Calculated properties

| formula | space group | case | method | result |
|---|---|---|---|---|
| orthorhombic ordered Sn0.5Ge0.25Si0.25 | Pmm2 | - | MACE-MPA-0 (machine-learned potential) | lowest q = 0 optical phonon frequency ν_opt (minus sign if imaginary) 52.90 cm^-1 |
| rhombohedral intermetallic Ta2WCo9 | R3m | - | EAM (force field) | lowest q = 0 optical phonon frequency ν_opt (minus sign if imaginary) 65.88 cm^-1 |
| orthorhombic ordered In0.25Ga0.75As0.75Sb0.25 | Amm2 | [010]–[100] shear strain: +4.5% | SevenNet-0 (machine-learned potential) | lowest q = 0 optical phonon frequency ν_opt (minus sign if imaginary) 49.42 cm^-1 |
| rhombohedral ordered Hg0.5Zn0.5Te | R3m | - | PET-OMAD-S (machine-learned potential) | lowest q = 0 optical phonon frequency ν_opt (minus sign if imaginary) 25.16 cm^-1 |
| AgInTe2 | P-4m2 | - | PBE+D3(BJ) | lowest q = 0 optical phonon frequency ν_opt (minus sign if imaginary) 25.60 cm^-1 |
| cubic intermetallic LiPtInGa | F-43m | with the lattice vectors of LiPtAgGa | DFT-PBEsol | lowest q = 0 optical phonon frequency ν_opt (minus sign if imaginary) 142.9 cm^-1 |
| hcp cobalt | P63/mmc | +3.6% (0001) biaxial strain, out-of-plane dimension fixed | DFT-PBEsol | lowest q = 0 optical phonon frequency ν_opt (minus sign if imaginary) 146.2 cm^-1 |
| Cd2AsBr | P3m1 | - | AM05 | lowest q = 0 optical phonon frequency ν_opt (minus sign if imaginary) 29.50 cm^-1 |
| Pb2SrIrO6 | Fm-3m | - | MACE-MPA-0 (machine-learned potential) | lowest q = 0 optical phonon frequency ν_opt (minus sign if imaginary) -193.8 cm^-1 |
| D03-ordered triiron aluminide | - | under 2.5 GPa pressure | DFT-PBEsol | lowest q = 0 optical phonon frequency ν_opt (minus sign if imaginary) 220.5 cm^-1 |
| indium(III) nitride | - | -2.25% (0001) biaxial strain, out-of-plane dimension fixed | DFT-PBE | lowest q = 0 optical phonon frequency ν_opt (minus sign if imaginary) 79.00 cm^-1 |
| rhombohedral intermetallic Fe3PtNi4 | R-3m | - | EAM (force field) | lowest q = 0 optical phonon frequency ν_opt (minus sign if imaginary) 97.08 cm^-1 |
| fluorite-type CoSi2 | Fm-3m | +1.6% biaxial strain in the (001) plane, other dimensions held | rev-vdW-DF2 | lowest q = 0 optical phonon frequency ν_opt (minus sign if imaginary) 298.3 cm^-1 |
| niobium disulphide | - | sheet, in-plane εxx = εyy = +6% | GFN1-xTB (tight binding) | lowest q = 0 optical phonon frequency ν_opt (minus sign if imaginary) 139.9 cm^-1 |
| hexagonal Tl3Br2I | P-6m2 | [0001] axis strained uniaxially by +1% | DFT-PBEsol | lowest q = 0 optical phonon frequency ν_opt (minus sign if imaginary) 29.48 cm^-1; ε∞ (isotropic average) 5.638; direction-averaged n(0) 2.374 |
| zinc-blende CdS | F-43m | -1.5% biaxial strain in the (001) plane, other dimensions held | DFT-PBE | lowest q = 0 optical phonon frequency ν_opt (minus sign if imaginary) 229.7 cm^-1 |
| tetragonal WGeV | I4mm | - | SevenNet-l3i5 (machine-learned potential) | lowest q = 0 optical phonon frequency ν_opt (minus sign if imaginary) 120.7 cm^-1 |
| platinum selenide PtSe | - | sheet | DFT (r2SCAN) | lowest q = 0 optical phonon frequency ν_opt (minus sign if imaginary) 104.3 cm^-1 |
| orthorhombic Pb2SbVO6 | Amm2 | - | PET-MAD-S 1.6 (machine-learned potential) | lowest q = 0 optical phonon frequency ν_opt (minus sign if imaginary) -30.79 cm^-1 |
| monoclinic tungsten vanadium oxide WV3O8 | C2/m | - | MACE-MPA-0 (machine-learned potential) | lowest q = 0 optical phonon frequency ν_opt (minus sign if imaginary) -314.9 cm^-1 |
| trigonal magnesium germanium nitride | P3m1 | [0001] axis strained uniaxially by +3% | DFT (r2SCAN) | lowest q = 0 optical phonon frequency ν_opt (minus sign if imaginary) 161.8 cm^-1 |
| tetragonal ordered BaHg0.5Zn0.5O2 | P4/mmm | - | DFT-PBE | lowest q = 0 optical phonon frequency ν_opt (minus sign if imaginary) 49.29 cm^-1 |
| cubic lithium bismuthide | - | - | DFT (r2SCAN) | lowest q = 0 optical phonon frequency ν_opt (minus sign if imaginary) 154.0 cm^-1 |
| tetragonal intermetallic NbBi | I41md | +1.6% (001) biaxial strain, out-of-plane dimension fixed | DFT (LDA) | lowest q = 0 optical phonon frequency ν_opt (minus sign if imaginary) 83.43 cm^-1 |